DFT results

* orthorhombic MnCo3Ga2 (Cmmm): r2SCAN plasma frequency 2.87 eV, root-mean-square Fermi velocity 2.87 ×10⁵ m/s, electrical resistivity times electron MFP 19.3 ×10⁻¹⁶ Ω m², minimum plasma energy ħω_p 1.28 eV, maximum plasma energy ħω_p 3.70 eV, ρ0λ along the best axis 12.6 ×10⁻¹⁶ Ω m²
* orthorhombic Ni12AlB5 (Immm): r2SCAN D(EF) 0.42 per eV per atom